1. Zn3Al2 (space group R-3m, #166): r²SCAN states at the Fermi level per eV per atom of its element (Zn 3d) 0.009, states at the Fermi level per eV per atom of its element (Al 3p) 0.22
2. CaNiIn (space group Pnma): r²SCAN states at the Fermi level per eV per atom of its element (Ca 3d) 0.34, states at the Fermi level per eV per atom of its element (Ni 3d) 0.50, states at the Fermi level per eV per atom of its element (In 5s) 0.037, states at the Fermi level per eV per atom of its element (In 5p) 0.60
3. HfTaSnC (space group P-3m1, #164): r²SCAN states at the Fermi level per eV per atom of its element (Hf 5d) 0.39, states at the Fermi level per eV per atom of its element (Ta 5d) 0.52, states at the Fermi level per eV per atom of its element (Sn 5s) 0.032, states at the Fermi level per eV per atom of its element (Sn 5p) 0.21, states at the Fermi level per eV per atom of its element (C 2p) 0.072
4. Y2Ni3PtIn2 (space group P3m1, #156): r²SCAN states at the Fermi level per eV per atom of its element (Y 4d) 0.64, states at the Fermi level per eV per atom of its element (Ni 3d) 0.54, states at the Fermi level per eV per atom of its element (Pt 5d) 0.22, states at the Fermi level per eV per atom of its element (In 5s) 0.040, states at the Fermi level per eV per atom of its element (In 5p) 0.75
5. YbCoGe2 (space group Cmcm, #63): r²SCAN states at the Fermi level per eV per atom of its element (Yb 5d) 0.43, states at the Fermi level per eV per atom of its element (Yb 4f) 1.25, states at the Fermi level per eV per atom of its element (Co 3d) 1.02, states at the Fermi level per eV per atom of its element (Ge 4s) 0.033, states at the Fermi level per eV per atom of its element (Ge 4p) 0.29
6. Sr5Rh2Sb (space group I4/mcm, #140): r²SCAN states at the Fermi level per eV per atom of its element (Sr 4d) 0.32, states at the Fermi level per eV per atom of its element (Rh 4d) 0.24, states at the Fermi level per eV per atom of its element (Sb 5s) 0.033, states at the Fermi level per eV per atom of its element (Sb 5p) 0.22
7. Cu2CoTi3S8 (space group R-3m, #166): r²SCAN states at the Fermi level per eV per atom of its element (Cu 3d) 0.096, states at the Fermi level per eV per atom of its element (Co 3d) 0.84, states at the Fermi level per eV per atom of its element (Ti 3d) 0.90, states at the Fermi level per eV per atom of its element (S 3p) 0.13
8. Ti2IrPdCu2In2 (space group P-4m2): r²SCAN states at the Fermi level per eV per atom of its element (Ti 3d) 1.33, states at the Fermi level per eV per atom of its element (Ir 5d) 0.43, states at the Fermi level per eV per atom of its element (Pd 4d) 0.12, states at the Fermi level per eV per atom of its element (Cu 3d) 0.21, states at the Fermi level per eV per atom of its element (In 5s) 0.021, states at the Fermi level per eV per atom of its element (In 5p) 0.29
9. Cs3KAu3 (space group C2/m): r²SCAN states at the Fermi level per eV per atom of its element (Au 5d) 0.007
10. In2RhS4 (space group Imma): r²SCAN states at the Fermi level per eV per atom of its element (In 5s) 0.16, states at the Fermi level per eV per atom of its element (In 5p) 0.10, states at the Fermi level per eV per atom of its element (Rh 4d) 0.67, states at the Fermi level per eV per atom of its element (S 3p) 0.14
11. Ba3IrO7 (space group P4/mbm, #127): r²SCAN states at the Fermi level per eV per atom of its element (Ba 5d) 0.053, states at the Fermi level per eV per atom of its element (Ir 5d) 0.97, states at the Fermi level per eV per atom of its element (O 2p) 0.41
12. Hf4IrPd3 (space group Pm, #6): r²SCAN states at the Fermi level per eV per atom of its element (Hf 5d) 0.93, states at the Fermi level per eV per atom of its element (Ir 5d) 0.16, states at the Fermi level per eV per atom of its element (Pd 4d) 0.13